Simulation summary

Q: What does r²SCAN give for Co3 Mg1 Sb3 Ta2 (Cc, monoclinic)?
A: The average QTAIM atomic volume of Mg is 5.7 Å³, the average QTAIM atomic volume of Ta is 15.4 Å³, the average QTAIM atomic volume of Co is 15.4 Å³ and the average QTAIM atomic volume of Sb is 24.6 Å³.

Task: estimate the r²SCAN result for Ca2 Ga1 Ge4 Pd3 (P-4m2, tetragonal).
Answer: average QTAIM atomic volume of Ca 13.9 Å³, average QTAIM atomic volume of Pd 21.8 Å³, average QTAIM atomic volume of Ga 17.0 Å³ and average QTAIM atomic volume of Ge 19.6 Å³

Q: What does r²SCAN give for Cu1 O8 Rh1 S2 (C2/m, monoclinic)?
A: The average QTAIM atomic volume of Cu is 10.9 Å³, the average QTAIM atomic volume of Rh is 12.5 Å³, the average QTAIM atomic volume of S is 3.7 Å³ and the average QTAIM atomic volume of O is 13.4 Å³.

Task: estimate the r²SCAN result for Ag2Au9Al4 (P-3m1).
Answer: average QTAIM atomic volume of Ag 17.7 Å³, average QTAIM atomic volume of Au 22.3 Å³ and average QTAIM atomic volume of Al 7.3 Å³

Q: What does r²SCAN+U give for Br6 Np1 Sr1 Tl1 (P-31c, trigonal)?
A: The average QTAIM atomic volume of Tl is 35.0 Å³, the average QTAIM atomic volume of Sr is 19.8 Å³, the average QTAIM atomic volume of Np is 22.5 Å³ and the average QTAIM atomic volume of Br is 44.9 Å³.

Q: What does r²SCAN give for La3Pt2Si2N3 (I4/mmm)?
A: The average QTAIM atomic volume of La is 20.6 Å³, the average QTAIM atomic volume of Pt is 21.3 Å³, the average QTAIM atomic volume of Si is 8.2 Å³ and the average QTAIM atomic volume of N is 16.9 Å³.

Q: What does r²SCAN give for YMgB4 (Pbam)?
A: The average QTAIM atomic volume of Y is 13.5 Å³, the average QTAIM atomic volume of Mg is 4.8 Å³ and the average QTAIM atomic volume of B is 11.6 Å³.

Q: What does r²SCAN give for P1 Pt3 Y2 (Fmmm, orthorhombic)?
A: The average QTAIM atomic volume of Y is 14.5 Å³, the average QTAIM atomic volume of Pt is 23.9 Å³ and the average QTAIM atomic volume of P is 18.3 Å³.